DFT results

[r2SCAN+rVV10] Tl2RbF3 [Pmc2_1, orthorhombic]: volume = 20.8 Å3/atom
[r2SCAN] Bi2YF11 [Ibam, orthorhombic]: volume = 16.0 Å3/atom
[r2SCAN] Cu3LaBa2O7 [P4mm, tetragonal]: volume = 13.8 Å3/atom
[r2SCAN] Ni3Ho2B6 [Cmmm, orthorhombic]: volume = 10.3 Å3/atom
[r2SCAN] Cr2MnSe3S [Cm, monoclinic]: volume = 19.8 Å3/atom
[r2SCAN+rVV10] Am(NO3)(SO4)·3H2O [P2_1/m, monoclinic]: volume = 9.9 Å3/atom
[r2SCAN] Al3CuRhNiZr3 [P-6, hexagonal]: volume = 16.5 Å3/atom
[r2SCAN] Sn3Ni12Sc [P4/mmm, tetragonal]: volume = 12.5 Å3/atom